[transition-state theory on HSE06-D3(BJ)//r²SCAN+rVV10] amorphous HfO2 with 6.7 OH per nm², tetrakis(dimethylamido)hafnium adsorbed on a full inhibitor layer of p-toluidine (bound by toluidine + OH* → C7H8N* + H2O; 4.2 per nm²), 1.19 nm² cell (remark: not checked against measurements; one patch of a glass that a learned potential made; with estimated vibrations): log10 of the molecular desorption rate constant in s⁻¹ at 150 °C = 11.9
[transition-state theory on r²SCAN+rVV10] bare Cu(111) surface, (cyclopentadienyl)trimethoxohafnium adsorbed on a full inhibitor layer of aniline (bound by aniline → C6H6N* + ½ H2; 5.4 per nm²), less one molecule per cell,, 1.48 nm² of surface per supercell (remark: not checked against measurements; with estimated vibrations): log10 of the molecular desorption rate constant in s⁻¹ at 150 °C = 12.2
[transition-state theory on optB88-vdW//r²SCAN+rVV10] bare W(110) surface, (cyclopentadienyl)tris(dimethylamido)zirconium adsorbed on a full inhibitor layer of butanethiol (bound by BuSH → C4H9S* + ½ H2; 6.1 per nm²), less one molecule per cell,, 1.48 nm² of surface per supercell (remark: not checked against measurements; the reference layer relaxed to a lower form; with estimated vibrations): log10 of the molecular desorption rate constant in s⁻¹ at 150 °C = 10.3, log10 of the molecular desorption rate constant in s⁻¹ at 250 °C = 12.0
[transition-state theory on optB88-vdW//r²SCAN+rVV10] bare TiN(100), H2 adsorbed on a full inhibitor layer of acetic acid (bound by AcOH → C2H3O2* + ½ H2; 5.6 per nm²), 1.78 nm² cell (remark: r2SCAN+rVV10 missed its lab check on layers' densities and losses): log10 of the molecular desorption rate constant in s⁻¹ at 450 °C = 13.2
[transition-state theory on ωB97M-V//r²SCAN+rVV10] OH-terminated amorphous SiO2 (4.1 OH nm⁻²), bis(N,N'-diisopropylacetamidinato)cobalt adsorbed on a full inhibitor layer of (dimethylamino)trimethylsilane (bound by SiMe3(NMe2) + H* → SiC3H9* + C2H7N; 2.8 per nm²), 1.45 nm² of surface per supercell (remark: not checked against measurements; one patch of a glass that a learned potential made; the slab has a lower form; with estimated vibrations): log10 of the molecular desorption rate constant in s⁻¹ at 150 °C = 9.9, log10 of the molecular desorption rate constant in s⁻¹ at 250 °C = 11.8, log10 of the molecular desorption rate constant in s⁻¹ at 350 °C = 13.1
[transition-state theory on HSE06-D3(BJ)//r²SCAN+rVV10] Si(110):H with one Si–H bond per top-layer atom, methoxo(methyl)bis(methylcyclopentadienyl)hafnium adsorbed, 1.25 nm² of surface per supercell (remark: not checked against measurements): log10 of the molecular desorption rate constant in s⁻¹ at 150 °C = 10.7, log10 of the molecular desorption rate constant in s⁻¹ at 250 °C = 12.2, log10 of the molecular desorption rate constant in s⁻¹ at 350 °C = 13.1
[transition-state theory on optB88-vdW//r²SCAN+rVV10] bare Ru(0001), dicobalt hexacarbonyl tert-butylacetylene adsorbed on a full inhibitor layer of butanethiol (bound by BuSH → C4H9S* + ½ H2; 5.7 per nm²), 1.57 nm² cell (remark: not checked against measurements; with estimated vibrations): log10 of the molecular desorption rate constant in s⁻¹ at 150 °C = 9.3, log10 of the molecular desorption rate constant in s⁻¹ at 250 °C = 11.1, log10 of the molecular desorption rate constant in s⁻¹ at 350 °C = 12.4
[transition-state theory on ωB97M-V//r²SCAN+rVV10] Si0.5Ge0.5(100), with OH on each dimer's Si and H on its Ge, on alternate sides of the row, tetrakis(dimethylamido)hafnium adsorbed on a full inhibitor layer of (dimethylamino)trimethylsilane (bound by SiMe3(NMe2) + H* → SiC3H9* + C2H7N; 3.3 per nm²), 1.22 nm² cell (remark: not checked against measurements; one random arrangement of the alloy; with estimated vibrations): log10 of the molecular desorption rate constant in s⁻¹ at 150 °C = 12.0
[transition-state theory on r²SCAN+rVV10] amorphous Si3N4 surface with 4.3 NH2 nm⁻² and 4.3 NH nm⁻², bis(ethylcyclopentadienyl)ruthenium adsorbed on a full inhibitor layer of octylphosphonic acid (bound by OctPO3H2 + NH2* → PC8H18O3* + NH3; 4.3 per nm²), less one molecule per cell,, 1.16 nm² of surface per supercell (remark: not checked against measurements; one patch of a glass that a learned potential made; the reference layer relaxed to a lower form; the slab has a lower form; with estimated vibrations): log10 of the molecular desorption rate constant in s⁻¹ at 150 °C = 12.4
[transition-state theory on HSE06-D3(BJ)//r²SCAN+rVV10] wurtzite CoO(0001) with 5.7 bridging OH per nm² (a model of native cobalt oxide), HfCl4 adsorbed on a full inhibitor layer of 3-hexyne (bound by hexyne + H* → C6H11*; 2.8 per nm²), 1.40 nm² of surface per supercell (remark: not checked against measurements; with estimated vibrations): log10 of the molecular desorption rate constant in s⁻¹ at 150 °C = 12.6